Within r²SCAN, MgS<sub>3</sub>Zn<sub>2</sub> [Cc, No. 9] is found to have an electronic permittivity by r2SCAN of 4.80.
Bi<sub>2</sub>OS<sub>2</sub> [P4/nmm, No. 129] was studied in r²SCAN, where its electronic permittivity by r2SCAN equals 14.00.